aluminum vanadium oxide AlVO4 (Cmcm, orthorhombic), (110)-oriented surface, film thickness 9.1 Å
functional: HSE
E_vac − E_CBM: 6.04 eV

calcium iron nitride Ca3FeN3 (Cmcm, orthorhombic), (010)-oriented surface, film thickness 9.9 Å
functional: HSE
E_vac − E_CBM: 1.67 eV

RbO4Br (Pnma, orthorhombic), (100)-oriented surface, film thickness 9.4 Å
functional: PBEsol+D3(BJ)
E_vac − E_CBM: 3.36 eV

Hf4TiSSe9, 2D sheet
functional: r²SCAN
E_vac − E_CBM: 5.23 eV

cesium lead fluoride Cs2PbF6 (P-3m1, trigonal), (11-20)-oriented surface, film thickness 12.8 Å
functional: r2SCAN+SOC
E_vac − E_CBM: 4.33 eV

Bi2InS4Cl (C2/m), (010) surface, 3.9 Å film
functional: GGA-PBEsol
E_vac − E_CBM: 4.32 eV

CaMgSbI (R-3m), sheet, 2 layers
functional: DFT-LDA
E_vac − E_CBM: 3.96 eV

MgCdSSe (Pmn2_1, orthorhombic), (110)-oriented surface, film thickness 10.8 Å
functional: rev-vdW-DF2
E_vac − E_CBM: 4.27 eV

magnesium indium bromide MgInBr3 (Pnma, orthorhombic), (001)-oriented surface, film thickness 22.7 Å
functional: r²SCAN
E_vac − E_CBM: 3.58 eV

francium palladium bromide Fr2PdBr6 (Fm-3m, cubic), (111)-oriented surface, film thickness 18.6 Å
functional: GGA-PBEsol
E_vac − E_CBM: 5.18 eV

InGaSSe (P3m1, trigonal), 2D sheet, number of layers: 4
functional: PBEsol+D3(BJ)
remark: doubtful
E_vac − E_CBM: 4.56 eV

HBiSe2O6 (Cc), sheet, 3 layers
functional: HSEsol+SOC
remark: doubtful
E_vac − E_CBM: 2.84 eV

CuPt-ordered InP0.5As0.5, (11-20)-oriented surface, film thickness 8.5 Å
functional: WC
E_vac − E_CBM: 3.82 eV

ordered In0.5Al0.5As (P3m1, trigonal), (11-20)-oriented surface, film thickness 4.1 Å
functional: GGA-PBEsol
E_vac − E_CBM: 3.70 eV

Sn2ZnO3 (Pmn21), sheet, 2 layers
functional: HLE16
E_vac − E_CBM: 3.34 eV

PtSe2Br2, point defect Vac_Br⁰ in a sheet, calculated in a cell of 20 atoms
functional: HSE
remark: doubtful
E_vac − E_CBM: 5.80 eV

Cu2HgSiSeTe3 (Cm, monoclinic), (010)-oriented surface, film thickness 8.5 Å
functional: r2SCAN+SOC
remark: doubtful: the cells may differ in a second way, such as a distortion that only some of them made, so their differences needn't come from the stated change
E_vac − E_CBM: 4.23 eV

RbHgSbSe3 (P21/c), (001) surface, 8.4 Å film
functional: r²SCAN
E_vac − E_CBM: 2.81 eV

ordered GaP0.4Sb0.6 (R3m, rhombohedral), (11-20)-oriented surface, film thickness 8.3 Å
functional: r²SCAN
E_vac − E_CBM: 3.98 eV

strontium indium iodide SrIn2I4 (C2/m, monoclinic), (100)-oriented surface, film thickness 12.2 Å
functional: GGA-PBEsol
E_vac − E_CBM: 3.26 eV

La-Au-Sn compound LaAuSn (P6_3mc, hexagonal), (11-20)-oriented surface, film thickness 4.8 Å
functional: HSE
E_vac − E_CBM: 3.38 eV

indium gallium antimonide In5GaSb6 (C2, monoclinic), (100)-oriented surface, film thickness 6.8 Å
functional: GGA-PBEsol
E_vac − E_CBM: 4.38 eV

Hf2Zr3S7Se3, sheet
functional: TASK
E_vac − E_CBM: 4.78 eV

In3GaNAs3 (Cm), (010) surface, 8.1 Å film
functional: r²SCAN
E_vac − E_CBM: 4.31 eV

Ba-Sr-Pt compound BaSrPt (P3m1, trigonal), (11-20)-oriented surface, film thickness 4.4 Å
functional: r2SCAN+D3(BJ)
E_vac − E_CBM: 2.31 eV

MgHg4SeTe4 (Imm2, orthorhombic), (010)-oriented surface, film thickness 6.8 Å
functional: HSE
E_vac − E_CBM: 4.08 eV

CdI2-type SiS2 (P-3m1), sheet, 2 layers
functional: r2SCAN+D3(BJ)
E_vac − E_CBM: 4.98 eV

KO3Br (R3m, rhombohedral), (11-20)-oriented surface, film thickness 8.9 Å
functional: DFT-LDA
E_vac − E_CBM: 3.31 eV

GaAl4As3Sb2 (I-4m2), (100) surface, 6.2 Å film
functional: HSE
E_vac − E_CBM: 4.81 eV

Ti2TeSe6 (C2/m, monoclinic), 2D sheet, number of layers: 3
functional: r2SCAN+D3(BJ)
E_vac − E_CBM: 5.28 eV

KScSe2 (R-3m), (11-20) surface, 3.9 Å film
functional: HISS
E_vac − E_CBM: 2.26 eV

Cs2HfCl4Br2 (C2/m, monoclinic), (100)-oriented surface, film thickness 12.7 Å
functional: r²SCAN
E_vac − E_CBM: 2.16 eV